First-principles data

1. surface species SiH2N(C(CH3)(NCH3))(CH3) on mixed-terminated (Co/Si) CoSi(100): rev-vdW-DF2 (remark: this method missed its lab check) E_f (vs. CH4(g), NH3(g), SiH4(g), H2(g)) 1.59 eV
2. CCCCHCH ring adsorbed on Ru(10-15): optB88-vdW//rev-vdW-DF2 (remark: the same calculation in rev-vdW-DF2 missed its lab check) formation energy with CH4(g) and H2(g) as reference states 5.58 eV
3. CH2CH adsorbed on Rh(111) precovered with 6.0 CH3C per nm², 1.01 nm² cell: optB88-vdW//rev-vdW-DF2 (remark: the same calculation in rev-vdW-DF2 missed its lab check on clean surfaces) formation energy with CH4(g) and H2(g) as reference states 1.88 eV, weakening of adsorption relative to the clean surface (positive if weaker) 0.26 eV
4. substitutional Cl on the O site in amorphous Ga-Zn-O (Ga:Zn = 1:1), at an O site originally bonded to Ga at 1.84 Å, Ga at 1.86 Å, Zn at 1.94 Å, Fermi level at the conduction band minimum, against ½Cl2 and ½O2: r²SCAN (remark: a learned potential made the glass; not checked against measurements; one site in one model) E_form, charge state +1 2.12 eV
5. F on O's site in amorphous In-Ga oxide (In:Ga = 3:1), at an O site originally bonded to Ga at 1.81 Å, Ga at 1.99 Å, In at 2.10 Å, Fermi level at the conduction band minimum, against ½F2 and ½O2: HSE06 (relaxed in HSE06) (remark: a learned potential made the glass; not checked against measurements; one site in one model) E_form, charge state +1 -1.02 eV
6. interstitial H near the interface of amorphous SiO2 on amorphous InGaZnO4 (model 2), 4.0 Å into the amorphous SiO2 from interface 2, bonded to 1 O at charge +1, bonded to 1 Si at charge -1, Fermi level at the VBM of amorphous InGaZnO4, against H2 molecules: r²SCAN (remark: one site in one model; not checked against measurements) E_form(q = 0) 2.26 eV, E_form(q = -1) 3.93 eV
7. NH on Si-terminated tetragonal MoSi2(112) with 16.9 preadsorbed Si atoms/nm², 1.24 nm² cell: rev-vdW-DF2 (remark: this method missed its lab check on clean surfaces; the surface itself rearranges; the layer rearranges into a lower form than its reference) formation energy with NH3(g) and H2(g) as reference states -1.13 eV, weakening of adsorption relative to the clean surface (positive if weaker) -0.53 eV
8. CH2CH2CH2CHCH2CH2CHCH ring adsorbed on Ir(211): optB88-vdW//rev-vdW-DF2 (remark: the same calculation in rev-vdW-DF2 missed its lab check) formation energy with CH4(g) and H2(g) as reference states 4.94 eV